A (1 0 1)-oriented surface of YNiBC (P4/nmm, No. 129) (outermost layer Y, subsurface Ni) was studied in r²SCAN, where its Y surface-atom displacement along the outward normal, referenced to the slab center equals -0.20 Å.
Migration of the Sn interstitial in alumina (corundum, neutral) was studied in RPA+ on HSE06's orbitals (remark: In r2SCAN a form with the displaced host atom further from the guest, or the host further rearranged, lies up to 0.4 eV below the lowest compact form; this method missed its lab check), where its migration energy for three-dimensional diffusion equals 2.14 eV.
Within HSE, N on O's site in Sr3WO6 (R-3) (site 18f at 0.03 0.17 0.9) (remark: further charges may be stable) is found to have a (+3/+2) defect level above the top of the valence band of 0.29 eV, a (+3/+2) defect level below the bottom of the conduction band of 4.44 eV, a (+2/−1) defect level above the top of the valence band of 1.81 eV and a (+2/−1) defect level below the bottom of the conduction band of 2.92 eV.
Within r²SCAN, a (1 1 -1)-oriented surface of La₂CuSbS₆ (P2₁/c, No. 14) (outermost layer half a layer of S, subsurface La) is found to have a mean in-plane tensile surface stress of 0.1 N/m.
Within HSE, a S dopant on a Cl site in antifluorite potassium hexachloroplatinate (Fm-3m, No. 225) is found to have a (+1/0) defect level above the top of the valence band of 1.01 eV, a (+1/0) defect level below the bottom of the conduction band of 2.06 eV, a (0/−1) defect level above the top of the valence band of 2.80 eV and a (0/−1) defect level below the bottom of the conduction band of 0.27 eV.
tritin octafluoride (P2₁/c, No. 14) was studied in HSE, where its theoretical single-layer band gap equals 4.73 eV.
Within r²SCAN+rVV10 with HSE06 band edges, an Al dopant on a Si site in Ag₂CdSiTe₂Se₂ (C2, No. 5) (at the allowed chemical potentials that minimize its formation energy) is found to have a formation energy with the Fermi level at midgap of 0.28 eV.
The (10-11) surface of Mn3Fe2Si3 (P63/mcm) (ending in Mn over FeSi) was studied in r²SCAN, where its Mn surface-atom displacement along the outward normal, referenced to the slab center equals -0.10 Å.
Within r²SCAN with HSE06 band edges, an Al dopant on a Ge site in chalcopyrite cadmium germanium phosphide (I-42d, No. 122) is found to have a (0/−1) defect level above the top of the valence band of 0.02 eV and a (0/−1) defect level below the bottom of the conduction band of 1.65 eV.
Within r²SCAN+rVV10 with HSE06 band edges, a vacant Sb site in InSbSe (Pm, No. 6) (Wyckoff position 1a (0.2, 0, 0.39)) is found to have a ZPL (e⁻ capture at q = 0) of 0.72 eV, a Franck-Condon shift d_FC for capture of an electron by a center of charge 0 of 0.21 eV, an emission maximum assuming radiative electron capture by a center of charge 0 of 0.51 eV and a spectral width of the emission at T = 300 K (e⁻ capture, initial q = 0) of 0.25 eV.
Within r²SCAN, a (1 1 0)-oriented surface of V₄MoFe (P4/mmm, No. 123) (outermost layer V₄MoFe, subsurface V₄MoFe) is found to have a surface energy γ of 2.62 J m-2.
A N dopant on an O site in bismuth oxyselenide (C2/c, No. 15) was studied in r²SCAN+rVV10 with HSE06 band edges (remark: further charges may be stable), where its ZPL (e⁻ capture at q = 0) equals 1.10 eV, its Franck-Condon shift d_FC for capture of an electron by a center of charge 0 equals 0.51 eV, its average phonon energy for electron capture in charge state 0 equals 20 meV, its HR factor S, lower limit (e⁻ capture, charge state 0) equals 25.3, its configuration-coordinate crossing-point barrier for electron capture by the 0 charge state equals 0.17 eV and its emission maximum assuming radiative electron capture by a center of charge 0 equals 0.59 eV.